Relaxed structures from a DFT study of the reaction AsH2C(CH3)3(g) + Cl* → AsHC(CH3)3* + HCl(g) (exchange with a surface group; the molecule's H atom bonds to the surface group's Cl atom, and the rest of the molecule stays on the surface) at a surface Ga atom at the trench's edge on otherwise clean GaAs(001)-β2(2×4)

They can include metastable forms and reference structures, such as a clean host or a free molecule. Learned potentials proposed many of the starting structures, and made any amorphous part.

A slab (As56ClGa44H25), relaxed in r2SCAN+rVV10 with the first 56 atoms held:
126
Lattice="15.9741 0 0 0 15.9741 0 0 0 27.5" pbc="T T F"
H 0.833 0 6
H 3.16 0 6
H 7.154 0 6
H 8.82 0 6
H 11.147 0 6
H 15.141 0 6
H 3.16 3.994 6
H 4.827 3.994 6
H 7.154 3.994 6
H 11.147 3.994 6
H 12.814 3.994 6
H 15.141 3.994 6
H 0.833 7.987 6
H 3.16 7.987 6
H 7.154 7.987 6
H 8.82 7.987 6
H 11.147 7.987 6
H 15.141 7.987 6
H 3.16 11.981 6
H 4.827 11.981 6
H 7.154 11.981 6
H 11.147 11.981 6
H 12.814 11.981 6
H 15.141 11.981 6
As 1.997 0 6.994
As 5.99 0 6.994
As 9.984 0 6.994
As 13.977 0 6.994
As 1.997 3.994 6.994
As 5.99 3.994 6.994
As 9.984 3.994 6.994
As 13.977 3.994 6.994
As 1.997 7.987 6.994
As 5.99 7.987 6.994
As 9.984 7.987 6.994
As 13.977 7.987 6.994
As 1.997 11.981 6.994
As 5.99 11.981 6.994
As 9.984 11.981 6.994
As 13.977 11.981 6.994
Ga 1.997 1.997 8.406
Ga 5.99 1.997 8.406
Ga 9.984 1.997 8.406
Ga 13.977 1.997 8.406
Ga 1.997 5.99 8.406
Ga 5.99 5.99 8.406
Ga 9.984 5.99 8.406
Ga 13.977 5.99 8.406
Ga 1.997 9.984 8.406
Ga 5.99 9.984 8.406
Ga 9.984 9.984 8.406
Ga 13.977 9.984 8.406
Ga 1.997 13.977 8.406
Ga 5.99 13.977 8.406
Ga 9.984 13.977 8.406
Ga 13.977 13.977 8.406
As 4.014 2.006 9.806
As 11.973 1.963 9.76
As 0.047 2.077 9.758
As 8.004 2.085 9.808
As 8.002 5.905 9.803
As 4.014 5.979 9.809
As 11.974 9.949 9.759
As 4.013 10.001 9.804
As 8.005 10.048 9.811
As 0.048 10.062 9.757
As 8.004 13.895 9.808
As 4.014 13.968 9.81
As 12.048 5.99 9.915
As 15.955 5.953 9.897
As 15.957 13.941 9.895
As 12.048 13.978 9.902
Ga 8.06 0.004 11.071
Ga 4.065 7.992 11.144
Ga 8.075 7.965 11.084
Ga 4.076 0.001 11.158
Ga 12.334 0.072 11.227
Ga 15.78 0.106 11.159
Ga 12.316 8.071 11.246
Ga 15.765 8.093 11.159
Ga 12.185 3.875 11.291
Ga 15.899 3.92 11.349
Ga 4.09 3.989 11.282
Ga 12.212 11.875 11.263
Ga 15.914 11.91 11.343
Ga 4.097 11.984 11.288
Ga 8.054 11.971 11.344
Ga 8.068 4.005 11.356
As 1.949 0.015 12.45
As 1.94 8.01 12.442
As 10.143 7.968 12.426
As 10.15 15.971 12.42
As 6.089 0.001 12.462
As 6.077 7.996 12.452
As 14.078 0.727 12.816
As 14.033 3.268 12.826
As 2.08 3.987 12.757
As 6.058 3.97 12.83
As 10.079 3.971 12.76
As 14.075 8.724 12.827
As 14.039 11.264 12.811
As 2.086 11.986 12.758
As 6.063 11.985 12.84
As 10.091 11.98 12.769
Ga 9.49 1.843 13.814
Ga 2.681 1.851 13.824
Ga 2.621 6.143 13.797
Ga 2.667 9.848 13.815
Ga 9.512 9.838 13.795
Ga 2.668 14.135 13.805
Ga 9.467 14.124 13.801
Ga 10.067 6.109 14.009
Ga 5.914 6.164 14.031
Ga 6.08 1.78 14.115
Ga 6.049 9.79 14.089
Ga 6.075 14.184 14.102
As 8.017 6.836 15.213
Cl 11.794 6.173 15.332
As 4.133 1.246 15.617
As 8.036 1.249 15.616
As 4.075 6.734 15.603
As 4.118 9.245 15.61
As 8.024 9.288 15.596
As 4.126 14.712 15.604
As 8.026 14.712 15.613
H 8.051 6.37 16.647

A slab (As57C4ClGa44H36), relaxed in r2SCAN+rVV10 with the first 56 atoms held:
142
Lattice="15.9741 0 0 0 15.9741 0 0 0 27.5" pbc="T T F"
H 0.833 0 6
H 3.16 0 6
H 7.154 0 6
H 8.82 0 6
H 11.147 0 6
H 15.141 0 6
H 3.16 3.994 6
H 4.827 3.994 6
H 7.154 3.994 6
H 11.147 3.994 6
H 12.814 3.994 6
H 15.141 3.994 6
H 0.833 7.987 6
H 3.16 7.987 6
H 7.154 7.987 6
H 8.82 7.987 6
H 11.147 7.987 6
H 15.141 7.987 6
H 3.16 11.981 6
H 4.827 11.981 6
H 7.154 11.981 6
H 11.147 11.981 6
H 12.814 11.981 6
H 15.141 11.981 6
As 1.997 0 6.994
As 5.99 0 6.994
As 9.984 0 6.994
As 13.977 0 6.994
As 1.997 3.994 6.994
As 5.99 3.994 6.994
As 9.984 3.994 6.994
As 13.977 3.994 6.994
As 1.997 7.987 6.994
As 5.99 7.987 6.994
As 9.984 7.987 6.994
As 13.977 7.987 6.994
As 1.997 11.981 6.994
As 5.99 11.981 6.994
As 9.984 11.981 6.994
As 13.977 11.981 6.994
Ga 1.997 1.997 8.406
Ga 5.99 1.997 8.406
Ga 9.984 1.997 8.406
Ga 13.977 1.997 8.406
Ga 1.997 5.99 8.406
Ga 5.99 5.99 8.406
Ga 9.984 5.99 8.406
Ga 13.977 5.99 8.406
Ga 1.997 9.984 8.406
Ga 5.99 9.984 8.406
Ga 9.984 9.984 8.406
Ga 13.977 9.984 8.406
Ga 1.997 13.977 8.406
Ga 5.99 13.977 8.406
Ga 9.984 13.977 8.406
Ga 13.977 13.977 8.406
As 4.012 2.003 9.807
As 11.972 1.964 9.766
As 0.049 2.076 9.751
As 8.001 2.08 9.809
As 8.002 5.895 9.808
As 4.014 5.975 9.81
As 4.012 9.996 9.805
As 8.005 10.048 9.815
As 11.974 9.953 9.759
As 0.047 10.066 9.758
As 8.006 13.911 9.817
As 4.014 13.965 9.809
As 12.047 5.994 9.912
As 15.958 5.963 9.892
As 15.955 13.939 9.894
As 12.047 13.982 9.904
Ga 8.074 0.018 11.1
Ga 15.795 0.105 11.149
Ga 4.069 7.988 11.145
Ga 8.081 7.959 11.082
Ga 12.301 0.07 11.243
Ga 12.317 8.074 11.243
Ga 15.767 8.1 11.162
Ga 4.082 15.971 11.157
Ga 12.149 3.886 11.296
Ga 15.928 3.93 11.324
Ga 4.096 3.985 11.283
Ga 12.205 11.881 11.263
Ga 15.913 11.911 11.346
Ga 4.097 11.979 11.284
Ga 8.053 11.977 11.341
Ga 8.067 3.989 11.362
As 1.95 0.01 12.443
As 1.941 8.005 12.442
As 10.152 7.965 12.431
As 10.144 0.021 12.458
As 6.084 7.991 12.453
As 6.083 15.972 12.471
As 14.087 0.753 12.788
As 14.052 3.29 12.774
As 10.058 3.944 12.762
As 2.081 3.983 12.754
As 6.055 3.956 12.836
As 14.073 8.731 12.827
As 14.033 11.27 12.811
As 2.085 11.98 12.756
As 6.059 11.983 12.841
As 10.088 11.98 12.773
Ga 2.662 1.846 13.824
Ga 2.624 6.137 13.793
Ga 2.666 9.843 13.814
Ga 9.513 9.837 13.793
Ga 2.659 14.127 13.801
Ga 9.448 14.123 13.797
Ga 9.744 1.831 14.038
Ga 10.073 6.08 13.983
Ga 5.92 6.153 14.025
Ga 6.063 1.767 14.133
Ga 6.052 9.787 14.088
Ga 6.056 14.179 14.107
H 12.999 2.584 15.109
H 12.978 15.256 15.145
As 8.029 6.824 15.203
Cl 11.792 6.057 15.343
As 4.093 1.245 15.621
As 7.979 1.247 15.617
As 11.717 1.997 15.643
As 4.078 6.727 15.599
As 4.119 9.237 15.606
As 8.03 9.276 15.593
As 4.097 14.71 15.605
As 8.001 14.709 15.611
H 11.313 14.924 15.678
C 12.322 15.185 16.015
H 14.423 0.894 16.527
H 8.064 6.355 16.638
H 12.677 14.365 16.647
H 11.385 3.054 16.661
C 12.305 0.499 16.829
C 13.7 0.835 17.343
H 10.286 0.209 17.606
H 13.715 1.778 17.892
H 14.027 0.044 18.026
C 11.298 0.402 17.97
H 11.279 1.31 18.575
H 11.581 15.543 18.621

A slab (As57C4ClGa44H36), relaxed in r2SCAN+rVV10 with the first 56 atoms held:
142
Lattice="15.9741 0 0 0 15.9741 0 0 0 27.5" pbc="T T F"
H 0.833 0 6
H 3.16 0 6
H 7.154 0 6
H 8.82 0 6
H 11.147 0 6
H 15.141 0 6
H 3.16 3.994 6
H 4.827 3.994 6
H 7.154 3.994 6
H 11.147 3.994 6
H 12.814 3.994 6
H 15.141 3.994 6
H 0.833 7.987 6
H 3.16 7.987 6
H 7.154 7.987 6
H 8.82 7.987 6
H 11.147 7.987 6
H 15.141 7.987 6
H 3.16 11.981 6
H 4.827 11.981 6
H 7.154 11.981 6
H 11.147 11.981 6
H 12.814 11.981 6
H 15.141 11.981 6
As 1.997 0 6.994
As 5.99 0 6.994
As 9.984 0 6.994
As 13.977 0 6.994
As 1.997 3.994 6.994
As 5.99 3.994 6.994
As 9.984 3.994 6.994
As 13.977 3.994 6.994
As 1.997 7.987 6.994
As 5.99 7.987 6.994
As 9.984 7.987 6.994
As 13.977 7.987 6.994
As 1.997 11.981 6.994
As 5.99 11.981 6.994
As 9.984 11.981 6.994
As 13.977 11.981 6.994
Ga 1.997 1.997 8.406
Ga 5.99 1.997 8.406
Ga 9.984 1.997 8.406
Ga 13.977 1.997 8.406
Ga 1.997 5.99 8.406
Ga 5.99 5.99 8.406
Ga 9.984 5.99 8.406
Ga 13.977 5.99 8.406
Ga 1.997 9.984 8.406
Ga 5.99 9.984 8.406
Ga 9.984 9.984 8.406
Ga 13.977 9.984 8.406
Ga 1.997 13.977 8.406
Ga 5.99 13.977 8.406
Ga 9.984 13.977 8.406
Ga 13.977 13.977 8.406
As 4.012 2.002 9.807
As 11.972 1.964 9.766
As 0.048 2.075 9.753
As 8.003 2.081 9.811
As 8.002 5.896 9.807
As 4.013 5.976 9.809
As 4.013 9.995 9.806
As 11.975 9.954 9.758
As 0.047 10.065 9.758
As 8.004 10.052 9.812
As 8.007 13.914 9.818
As 4.014 13.962 9.807
As 12.047 5.992 9.913
As 15.957 5.961 9.892
As 15.956 13.938 9.894
As 12.047 13.984 9.904
Ga 8.078 0.019 11.106
Ga 4.069 7.987 11.147
Ga 8.076 7.963 11.075
Ga 12.304 0.072 11.246
Ga 15.788 0.103 11.151
Ga 12.318 8.074 11.24
Ga 15.768 8.098 11.162
Ga 4.08 15.967 11.153
Ga 12.153 3.884 11.298
Ga 15.923 3.929 11.327
Ga 4.094 3.986 11.282
Ga 12.207 11.882 11.262
Ga 15.913 11.91 11.345
Ga 4.098 11.977 11.285
Ga 8.054 11.98 11.341
Ga 8.069 3.991 11.363
As 1.948 0.007 12.44
As 1.941 8.003 12.445
As 10.146 7.976 12.417
As 10.149 0.03 12.469
As 6.086 7.991 12.454
As 6.081 15.966 12.466
As 14.084 0.744 12.798
As 14.05 3.284 12.783
As 10.059 3.946 12.765
As 2.08 3.982 12.754
As 6.054 3.957 12.832
As 14.073 8.729 12.825
As 14.035 11.267 12.81
As 2.086 11.978 12.757
As 6.061 11.981 12.841
As 10.09 11.986 12.772
Ga 2.657 1.843 13.822
Ga 2.629 6.135 13.793
Ga 2.669 9.843 13.814
Ga 9.516 9.843 13.789
Ga 2.66 14.127 13.8
Ga 9.459 14.129 13.805
Ga 10.084 6.093 13.963
Ga 5.93 6.151 14.025
Ga 6.048 1.766 14.118
Ga 9.741 1.841 14.051
Ga 6.057 9.786 14.089
Ga 6.06 14.177 14.107
H 12.816 2.93 15.215
As 8.046 6.824 15.202
Cl 11.862 6.127 15.259
As 4.09 1.245 15.617
As 7.955 1.244 15.602
As 11.749 1.954 15.636
As 4.086 6.726 15.598
As 4.124 9.236 15.605
As 8.038 9.277 15.593
As 4.101 14.711 15.604
As 8.008 14.71 15.614
H 12.59 0.712 15.733
H 8.081 6.354 16.637
H 10.799 4.415 17.147
H 9.478 3.225 17.244
C 11.458 2.379 17.562
C 10.446 3.516 17.657
H 13.182 3.703 17.68
H 9.983 0.788 17.793
H 13.553 2.008 18.048
C 12.802 2.794 18.15
H 11.645 0.292 18.171
C 10.928 1.114 18.23
H 10.296 3.765 18.712
H 12.674 2.996 19.218
H 10.748 1.324 19.289

A slab (As57C4Ga44H35), relaxed in r2SCAN+rVV10 with the first 56 atoms held:
140
Lattice="15.9741 0 0 0 15.9741 0 0 0 27.5" pbc="T T F"
H 0.833 0 6
H 3.16 0 6
H 7.154 0 6
H 8.82 0 6
H 11.147 0 6
H 15.141 0 6
H 3.16 3.994 6
H 4.827 3.994 6
H 7.154 3.994 6
H 11.147 3.994 6
H 12.814 3.994 6
H 15.141 3.994 6
H 0.833 7.987 6
H 3.16 7.987 6
H 7.154 7.987 6
H 8.82 7.987 6
H 11.147 7.987 6
H 15.141 7.987 6
H 3.16 11.981 6
H 4.827 11.981 6
H 7.154 11.981 6
H 11.147 11.981 6
H 12.814 11.981 6
H 15.141 11.981 6
As 1.997 0 6.994
As 5.99 0 6.994
As 9.984 0 6.994
As 13.977 0 6.994
As 1.997 3.994 6.994
As 5.99 3.994 6.994
As 9.984 3.994 6.994
As 13.977 3.994 6.994
As 1.997 7.987 6.994
As 5.99 7.987 6.994
As 9.984 7.987 6.994
As 13.977 7.987 6.994
As 1.997 11.981 6.994
As 5.99 11.981 6.994
As 9.984 11.981 6.994
As 13.977 11.981 6.994
Ga 1.997 1.997 8.406
Ga 5.99 1.997 8.406
Ga 9.984 1.997 8.406
Ga 13.977 1.997 8.406
Ga 1.997 5.99 8.406
Ga 5.99 5.99 8.406
Ga 9.984 5.99 8.406
Ga 13.977 5.99 8.406
Ga 1.997 9.984 8.406
Ga 5.99 9.984 8.406
Ga 9.984 9.984 8.406
Ga 13.977 9.984 8.406
Ga 1.997 13.977 8.406
Ga 5.99 13.977 8.406
Ga 9.984 13.977 8.406
Ga 13.977 13.977 8.406
As 4.012 2.004 9.808
As 11.974 1.966 9.76
As 0.047 2.079 9.762
As 8.002 2.081 9.806
As 8 5.906 9.798
As 4.014 5.979 9.812
As 4.013 9.998 9.809
As 8.005 10.049 9.81
As 11.974 9.952 9.758
As 0.048 10.062 9.762
As 8.004 13.894 9.808
As 4.016 13.967 9.812
As 12.048 5.991 9.915
As 15.955 5.954 9.902
As 15.959 13.942 9.894
As 12.046 13.98 9.897
Ga 8.06 0.002 11.07
Ga 8.08 7.965 11.081
Ga 4.078 0 11.161
Ga 12.335 0.07 11.222
Ga 15.786 0.104 11.159
Ga 4.067 7.991 11.154
Ga 12.299 8.074 11.249
Ga 15.764 8.092 11.167
Ga 12.161 3.876 11.298
Ga 4.085 3.989 11.284
Ga 8.064 4.004 11.345
Ga 12.211 11.883 11.258
Ga 15.916 11.914 11.343
Ga 4.102 11.981 11.289
Ga 8.058 11.971 11.343
Ga 15.9 3.923 11.356
As 10.136 7.946 12.432
As 10.154 15.964 12.416
As 1.951 0.013 12.454
As 6.091 0 12.467
As 1.941 8.003 12.456
As 6.089 7.998 12.453
As 10.06 3.991 12.748
As 14.078 0.717 12.812
As 14.026 3.256 12.822
As 2.078 3.987 12.769
As 6.059 3.969 12.824
As 14.065 8.743 12.825
As 14.036 11.283 12.806
As 2.09 11.982 12.763
As 6.07 11.984 12.844
As 10.095 11.979 12.768
Ga 2.685 1.85 13.826
Ga 9.499 1.854 13.785
Ga 2.646 6.139 13.801
Ga 2.679 9.845 13.818
Ga 9.522 9.833 13.781
Ga 2.675 14.131 13.805
Ga 9.472 14.121 13.802
Ga 5.96 6.162 14.027
Ga 6.087 1.783 14.114
Ga 10.216 6.11 14.072
Ga 6.07 9.788 14.095
Ga 6.083 14.183 14.107
As 12.463 6.116 14.982
As 8.086 6.819 15.203
H 12.213 3.144 15.373
As 4.138 1.247 15.617
As 8.054 1.26 15.597
As 4.112 6.73 15.6
As 4.137 9.24 15.608
As 8.056 9.274 15.596
As 4.129 14.714 15.603
As 8.037 14.724 15.611
H 12.296 7.44 15.717
H 10.646 3.72 15.983
C 11.705 3.599 16.229
H 14.368 4.215 16.285
C 12.34 4.929 16.621
H 8.029 6.372 16.646
H 11.768 2.896 17.068
C 13.783 4.703 17.068
H 14.275 5.643 17.328
H 10.505 5.789 17.411
C 11.532 5.594 17.727
H 13.798 4.06 17.955
H 11.978 6.541 18.037
H 11.495 4.936 18.604
